We ran DFT (r2SCAN) on Co4RbO8 (P-1) and found that its average volume per atom is 11 Å³/atom.